We ran HSE on Li5MoO5 in C2/m, no. 12 and found that its calculated smallest valence-to-conduction band separation at the same k-point is 1.67 eV. When BaCs2O4 in I-42d, no. 122 is calculated with r²SCAN, the calculated smallest valence-to-conduction band separation at the same k-point is 3.12 eV. When AsCdIZn in R3m, no. 160 is calculated with r2SCAN+rVV10, the calculated smallest valence-to-conduction band separation at the same k-point is 0.66 eV and the bandgap calculated with spin–orbit coupling (SOC) is 0.57 eV. We ran HSE on Cl3CuK2 in Pnma, no. 62 and found that its calculated smallest valence-to-conduction band separation at the same k-point is 4.07 eV and its bandgap calculated with spin–orbit coupling (SOC) is 4.01 eV. We ran r2SCAN+rVV10 on Hg3(SeO4)(TeO3)2 in P21 and found that its calculated smallest valence-to-conduction band separation at the same k-point is 2.72 eV and its bandgap calculated with spin–orbit coupling (SOC) is 2.58 eV. We ran r2SCAN+U on Ag2BaMnO8V2 in P-3, no. 147 and found that its calculated smallest valence-to-conduction band separation at the same k-point is 2.56 eV. We ran HSE on Ac2CeRb3Se6 in C2/m, no. 12 and found that its calculated smallest valence-to-conduction band separation at the same k-point is 3.34 eV. We ran HSE on RbSe2Y in P6_3/mmc, no. 194 and found that its calculated smallest valence-to-conduction band separation at the same k-point is 3.62 eV, its bandgap calculated with spin–orbit coupling (SOC) is 2.67 eV and its calculated minimum direct band gap with spin-orbit coupling is 3.52 eV. We ran HSE on monoclinic F6KRb2Y and found that its calculated smallest valence-to-conduction band separation at the same k-point is 8.68 eV and its bandgap calculated with spin–orbit coupling (SOC) is 8.64 eV. We ran HSE on LiNiPbSc in F-43m, no. 216 and found that its calculated smallest valence-to-conduction band separation at the same k-point is 1.06 eV, its bandgap calculated with spin–orbit coupling (SOC) is 0.50 eV and its calculated minimum direct band gap with spin-orbit coupling is 1.02 eV. We ran HSE on Pb3Mn3(TeO6)(PO4)2 in P321 and found that its calculated smallest valence-to-conduction band separation at the same k-point is 3.73 eV and its bandgap calculated with spin–orbit coupling (SOC) is 3.31 eV. When Li2PbUSe4 in P2/m is calculated with HSE, the calculated smallest valence-to-conduction band separation at the same k-point is 1.77 eV. We ran HSE on AcCs3O3 in Imma, no. 74 and found that its calculated smallest valence-to-conduction band separation at the same k-point is 2.45 eV, its bandgap calculated with spin–orbit coupling (SOC) is 2.23 eV and its calculated minimum direct band gap with spin-orbit coupling is 2.23 eV. When MoO12P2Zr2 in Pbcn, no. 60 is calculated with HSE, the calculated smallest valence-to-conduction band separation at the same k-point is 4.72 eV and the bandgap calculated with spin–orbit coupling (SOC) is 4.72 eV. We ran HSE on BiCO3 in R-3m, no. 166 and found that its calculated smallest valence-to-conduction band separation at the same k-point is 2.63 eV, its bandgap calculated with spin–orbit coupling (SOC) is 2.02 eV and its calculated minimum direct band gap with spin-orbit coupling is 2.23 eV. We ran HSE on Cs4Nb3Si4O17 in C2/m and found that its calculated smallest valence-to-conduction band separation at the same k-point is 0.97 eV. When Ge2O6Pb in P-31m, no. 162 is calculated with r²SCAN, the calculated smallest valence-to-conduction band separation at the same k-point is 0.72 eV and the bandgap calculated with spin–orbit coupling (SOC) is 0.63 eV. We ran HSE on FeO6OsRb in P312, no. 149 and found that its calculated smallest valence-to-conduction band separation at the same k-point is 1.74 eV and its bandgap calculated with spin–orbit coupling (SOC) is 1.64 eV. We ran HSE on MnTe4Y2 in Fd-3m, no. 227 and found that its calculated smallest valence-to-conduction band separation at the same k-point is 1.23 eV and its bandgap calculated with spin–orbit coupling (SOC) is 1.00 eV. We ran HSE on LiMgScBr6 in P-31c and found that its calculated smallest valence-to-conduction band separation at the same k-point is 4.37 eV, its bandgap calculated with spin–orbit coupling (SOC) is 4.15 eV and its calculated minimum direct band gap with spin-orbit coupling is 4.24 eV. When Ca2PuO5 in C2/c is calculated with r²SCAN, the calculated smallest valence-to-conduction band separation at the same k-point is 1.13 eV and the bandgap calculated with spin–orbit coupling (SOC) is 0.93 eV. When Ba3CuO9Ru2 in C2/m, no. 12 is calculated with HSE, the calculated smallest valence-to-conduction band separation at the same k-point is 2.37 eV. We ran HSE on O6Pm2U in Immm, no. 71 (remark: 4f levels left out) and found that its calculated smallest valence-to-conduction band separation at the same k-point is 3.20 eV, its bandgap calculated with spin–orbit coupling (SOC) is 3.00 eV and its calculated minimum direct band gap with spin-orbit coupling is 3.07 eV. We ran HSE on RbY2CuS4 in Cmcm and found that its calculated smallest valence-to-conduction band separation at the same k-point is 2.12 eV and its bandgap calculated with spin–orbit coupling (SOC) is 1.97 eV.